polycrystalline MnP-type NiSi interconnect line with no liner, trench twice as deep as wide, 295 K, diffuse walls, grains as long as the conductor is wide | r2SCAN + a Boltzmann-Landauer line model (remark: not checked against measurements; some of the line model's inputs missed their lab checks; the grain boundaries' resistance may not be converged; the grain boundaries' resistance may depend on the cell) | unit-length resistance of the line at a trench width of 8 nm 3720 Ω/μm | unit-length resistance of the line at a trench width of 10 nm 1990 Ω/μm | unit-length resistance of the line at a trench width of 15 nm 655 Ω/μm | unit-length resistance of the line at a trench width of 20 nm 304 Ω/μm | unit-length resistance of the line at a trench width of 50 nm 30.2 Ω/μm
polycrystalline IrAl conductor line in the CsCl structure with a 1 nm nonconducting liner, trench twice as deep as wide, 295 K, diffuse walls, no grain boundaries | PBEsol + a Boltzmann-Landauer line model (remark: not checked against measurements; some of the line model's inputs missed their lab checks) | unit-length resistance of the line at a trench width of 12 nm 949 Ω/μm